Simulation summary

| formula | system | functional | remark | result |
|---|---|---|---|---|
| HfO2(-111) (monoclinic, clean surface) | ordered monolayer of the phosphonic acid C11H23O3P (R-PO(OH)2 → RPO3H* + H*, R = undec-10-enyl, H* on a surface anion) | optB88-vdW on rev-vdW-DF2 geometries | not checked against measurements; a small difference, which magnifies errors; at one density or more, a proton has passed between the heads, so the equation gives their average form; at one density or more, protons moved, so the layer isn't quite the equation's product | differential reaction energy per molecule from 2.29 to 4.58 molecules/nm² (negative = favorable) -2.8 eV |
| non-crystalline InGaZnO4 formed by cooling at 270 kelvin per picosecond | O atom (bonded to 1 In, 1 Ga and 1 Zn; 2.76 Å from the defect) at interstitial H (charge -1; as a hydroxyl; nearest metals Zn at 2.4 Å, Zn at 2.4 Å, In at 2.5 Å, Ga at 2.6 Å and In at 2.6 Å) | r2SCAN | such values missed their lab check; a learned potential made the glass; metals trap two of the electrons, and in HSE06 such forms are almost never as stable as charge +1 | ¹⁷O quadrupole coupling C_Q (eQV_zz/h) 4.88 MHz; quadrupolar asymmetry parameter η_Q 0.55 |